bare monoclinic HfO2(-111), surface Hf atom (bonded to 6 O, and to S of the adsorbate; 1.3 Å below the adsorbate-free surface's top heavy atom) beside reacted MeSH (split into CH3S (on Hf) and H (on O)), coverage 0.76 per nm²; r2SCAN+rVV10 (remark: other products may be lower); shortest bond length Hf-O: 2.06 Å; longest bond length Hf-O: 2.23 Å; bond length Hf-S (to the adsorbate): 2.60 Å